{"compound": "transition state for the gas-phase protolysis reaction WBr3Cl2 + HCl → WBr2Cl3 + HBr", "system": "doublet path", "method": "ωB97X-D3(BJ)", "absolute value of the imaginary frequency [cm-1]": 552, "sum of Hirshfeld charges on the atoms of the first reactant [e]": 0.02, "net spin population on the first reactant fragment": 0.97}
{"compound": "amorphous InGaZnO_x (In/Ga/Zn molar ratio 1/3/2)", "system": "Zn atom (bonded to 4 O at 1.92 to 2.03 Å), defect-free, quenched sample 6", "method": "DFT-r2SCAN", "remark": "such values missed their lab check; a learned potential made the glass", "C_Q(⁶⁷Zn) [MHz]": 14.2, "electric field gradient asymmetry parameter": 0.55}
{"compound": "(0001)-oriented α-Al2O3 with a hydroxylated surface, 15.3 bridge-bonded OH per nm²", "system": "reaction O-H* + MnCp2 → O-Mn(C5H5)* + CpH (first ligand exchange), 1.37 nm² cell", "method": "RPBE//r2SCAN+rVV10", "remark": "not checked against measurements", "energy of adsorption before reaction, with negative values for bound states [eV]": -0.50, "ΔE_rxn from the separated reactants to the separated products [eV]": 0.89, "reaction energy at the most stable site found, from separated reactants to separated products [eV]": -0.20, "reaction energy ΔE, separated reactants → adsorbed products (before desorption) [eV]": 1.01, "desorption energy of the gas-phase product [eV]": -0.12}
{"compound": "incoming F atom adsorbed on Ir(111) with 3.9 N per nm² already on the surface", "system": "1.03 nm² cell", "method": "rev-vdW-DF2", "nearest-neighbour F_ads–Ir_surf distance [Å]": 1.95}